DFT results

| compound | symmetry | system | method | remark | total magnetic moment per atom [μ_B/atom] |
|---|---|---|---|---|---|
| CrV2S6 | C2/m | nanosheet, 2-layer | r2SCAN+D3(BJ) | doubtful: the cells may differ in a second way, such as a distortion that only some of them made, so their differences needn't come from the stated change | 0.45 |
| Co3Fe(10-10) | P-3m1 | 8.5 Å thick film | GGA-PBEsol | doubtful | 1.49 |